| Formula | Symmetry | measured | Functional | Result |
|---|---|---|---|---|
| ScCdGaAl | Pmmm | - | r2SCAN | density 5.742 g/cm³; mean distance to the nearest neighbour 2.936 Å; lattice constant a 4.127 Å; lattice constant b 4.178 Å; lattice constant c 4.261 Å; mean distance from the Cd site to its 12 nearest neighbours 2.962 Å |
| intermetallic La$_4$Zr$_4$BiPb$_3$ | I4mm | - | r2SCAN | density 8.095 g/cm³; mean distance to the nearest neighbour 3.200 Å; lattice constant a 6.407 Å; lattice constant c 17.50 Å; mean distance from Bi to its 9 nearest neighbours 3.275 Å; mean distance from Pb to its 9 nearest neighbours 3.262 Å |
| cadmium sulphide | R3m | CdS (P63mc): density = 4.82 g/cm³ (300 K) | r2SCAN | density 4.723 g/cm³; mean distance to the nearest neighbour 2.545 Å; lattice constant a 4.161 Å; lattice constant c 30.48 Å; mean distance from the Cd site to its 4 nearest neighbours 2.546 Å |
| GaAlTeS$_2$ | Cmc2$_1$ | - | r2SCAN+D3(BJ) | density 4.203 g/cm³; mean distance to the nearest neighbour 2.378 Å; lattice constant a 3.799 Å; lattice constant b 19.16 Å; lattice constant c 6.264 Å; mean distance from S to its 3 nearest neighbours 2.404 Å |
| intermetallic TiNi$_2$Al$_3$ | P4/mmm | - | r2SCAN | density 5.185 g/cm³; mean distance to the nearest neighbour 2.532 Å; lattice constant a 2.860 Å; lattice constant c 9.642 Å; mean distance from the Ti site to its 8 nearest neighbours 2.820 Å |
| magnesium platinum arsenide (Mg$_2$Pt$_3$As) | R$\bar{3}$m | - | r2SCAN | density 11.71 g/cm³; mean distance to the nearest neighbour 2.631 Å; lattice constant a 5.459 Å; lattice constant c 11.68 Å; mean distance from the Pt site to its 12 nearest neighbours 2.843 Å |
| titanium tin platinum telluride (TiSnPtTe$_6$) | P3m1 | - | r2SCAN+D3(BJ) | density 7.318 g/cm³; mean distance to the nearest neighbour 2.802 Å; lattice constant a 4.004 Å; lattice constant c 18.43 Å; mean distance from the Te site to its 3 nearest neighbours 2.804 Å |
| PdTeO4 | C2/c | - | PBEsol | density 5.079 g/cm³; mean distance to the nearest neighbour 1.936 Å; lattice constant a 8.475 Å; lattice constant c 6.504 Å; β of the conventional cell 92.70 °; mean distance from the Te site to its 4 nearest neighbours 1.939 Å |
| ε-manganese metal | - | Mn (body-centred cubic): density = 7.43 g/cm³ | r2SCAN | density 8.757 g/cm³; mean distance to the nearest neighbour 2.448 Å; lattice constant a 2.455 Å; lattice constant c 3.992 Å; mean distance from the Mn site to its 12 nearest neighbours 2.451 Å |
| MgMnCu$_4$Si$_2$S$_8$ | Pm | - | HSE06 | density 3.541 g/cm³; mean distance to the nearest neighbour 2.219 Å; lattice constant a 6.199 Å; lattice constant b 7.562 Å; lattice constant c 6.462 Å; β of the conventional cell 90.00 ° |
| intermetallic MnFeCo$_2$Ni$_8$ | Fmm2 | - | r2SCAN | density 8.854 g/cm³; mean distance to the nearest neighbour 2.455 Å; lattice constant a 4.994 Å; lattice constant b 7.027 Å; lattice constant c 14.93 Å; mean distance from Fe to its 12 nearest neighbours 2.503 Å |
| ZnGaSnBi3 | C2 | - | r2SCAN | density 7.182 g/cm³; mean distance to the nearest neighbour 2.770 Å; mean distance from Bi to its 4 nearest neighbours 2.807 Å |
| RhMnCaAs2 | F222, no. 22 | - | r2SCAN | density 6.615 g/cm³; mean distance to the nearest neighbour 2.544 Å; mean distance from As to its 5 nearest neighbours 2.461 Å |
| strontium aluminum tantalate | C2/m | - | PBEsol | density 6.766 g/cm³; mean distance to the nearest neighbour 2.070 Å; lattice constant a 9.524 Å; lattice constant b 5.499 Å; lattice constant c 5.502 Å; β of the conventional cell 125.3 ° |
| titanium hafnium niobium carbide (TiHf$_2$Nb$_3$C$_3$) | R3 | - | r2SCAN | density 9.105 g/cm³; mean distance to the nearest neighbour 2.191 Å; lattice constant a 5.462 Å; lattice constant c 15.24 Å; mean distance from the Hf site to its 3 nearest neighbours 2.264 Å |
| potassium gold bromide (K$_3$Au$_2$Br) | P4/mmm | - | r2SCAN | density 5.301 g/cm³; mean distance to the nearest neighbour 3.399 Å; lattice constant a 3.945 Å; lattice constant c 11.90 Å; mean distance from the K site to its 8 nearest neighbours 3.423 Å |
| intermetallic MgZrZn$_6$ | P4/mmm | - | r2SCAN | density 6.560 g/cm³; mean distance to the nearest neighbour 2.795 Å; lattice constant a 4.093 Å; lattice constant c 7.673 Å; mean distance from the Zr site to its 12 nearest neighbours 2.849 Å |
| TaNbCN | P$\bar{6}$m2 | - | r2SCAN | density 11.16 g/cm³; mean distance to the nearest neighbour 2.225 Å; lattice constant a 2.998 Å; lattice constant c 11.46 Å; mean distance from the Nb site to its 6 nearest neighbours 2.253 Å |
| intermetallic Ru$_2$Rh$_3$Al$_5$ | P4/mmm | - | r2SCAN | density 8.121 g/cm³; mean distance to the nearest neighbour 2.562 Å; lattice constant a 2.977 Å; lattice constant c 14.90 Å; mean distance from the Ru site to its 8 nearest neighbours 2.552 Å |
| GeCdSn$_2$SbAs$_3$ | Cm | - | r2SCAN | density 5.419 g/cm³; mean distance to the nearest neighbour 2.596 Å; lattice constant a 8.549 Å; lattice constant b 8.520 Å; lattice constant c 7.289 Å; β of the conventional cell 117.4 ° |
| AlCs2Cl5 | I4mm, no. 107 | - | r2SCAN | density 2.831 g/cm³; mean distance to the nearest neighbour 2.588 Å; lattice constant a 7.538 Å; lattice constant c 9.703 Å; mean distance from the Al site to its 5 nearest neighbours 2.268 Å |
| InB$_4$As$_5$ | Imm2 | - | r2SCAN | density 5.513 g/cm³; mean distance to the nearest neighbour 2.137 Å; lattice constant a 3.519 Å; lattice constant b 17.98 Å; lattice constant c 5.070 Å; mean distance from B to its 4 nearest neighbours 2.118 Å |
| intermetallic Mo$_3$Bi | Pm$\bar{3}$n | - | r2SCAN | density 11.89 g/cm³; mean distance to the nearest neighbour 2.665 Å; lattice constant a 5.177 Å; mean distance from the Mo site to its 14 nearest neighbours 3.008 Å |
| MoGaOI$_4$ | C2 | - | rVV10 | density 5.357 g/cm³; mean distance to the nearest neighbour 2.625 Å; lattice constant a 14.40 Å; lattice constant b 3.830 Å; lattice constant c 8.098 Å; β of the conventional cell 106.8 ° |
| copper indium gallium telluride (Cu$_2$InGaTe$_4$) | I$\bar{4}$ | - | r2SCAN | density 5.488 g/cm³; mean distance to the nearest neighbour 2.517 Å; lattice constant a 6.137 Å; lattice constant c 13.21 Å; mean distance from the Te site to its 3 nearest neighbours 2.653 Å |
| EuSb2O4I | P4/mmm, no. 123 | - | PBEsol | density 7.084 g/cm³; mean distance to the nearest neighbour 2.361 Å; lattice constant a 3.832 Å; lattice constant c 9.363 Å; mean distance from the Sb site to its 4 nearest neighbours 2.163 Å |
| intermetallic SrHfPd$_2$ | P4/mmm | - | PBEsol | density 9.411 g/cm³; mean distance to the nearest neighbour 2.911 Å; lattice constant a 3.385 Å; lattice constant c 7.374 Å; mean distance from the Sr site to its 8 nearest neighbours 3.298 Å |
| intermetallic RhLi$_2$Ga | P4/mmm | - | r2SCAN | density 5.724 g/cm³; mean distance to the nearest neighbour 2.534 Å; lattice constant a 3.584 Å; lattice constant c 4.213 Å; mean distance from the Li site to its 12 nearest neighbours 2.688 Å |
| intermetallic Sc$_2$ZrGa | P4/mmm | - | r2SCAN | density 4.881 g/cm³; mean distance to the nearest neighbour 2.986 Å; lattice constant a 3.268 Å; lattice constant c 7.989 Å; mean distance from the Zr site to its 12 nearest neighbours 3.227 Å |
| GeSnO | P3m1 | - | rVV10 | density 5.736 g/cm³; mean distance to the nearest neighbour 2.460 Å; lattice constant a 3.220 Å; lattice constant c 6.686 Å; mean distance from the Ge site to its 3 nearest neighbours 2.080 Å |
| intermetallic TaRu$_3$AlZn | I4/mmm | - | r2SCAN | density 11.25 g/cm³; mean distance to the nearest neighbour 2.624 Å; lattice constant a 4.369 Å; lattice constant c 17.84 Å; mean distance from Al to its 14 nearest neighbours 2.807 Å; mean distance from Zn to its 14 nearest neighbours 2.803 Å |
| Ca2SnTe2Se | C2/m | - | HSE06 | density 4.790 g/cm³; mean distance to the nearest neighbour 3.084 Å; lattice constant a 23.05 Å; lattice constant b 4.424 Å; lattice constant c 7.687 Å; β of the conventional cell 109.4 ° |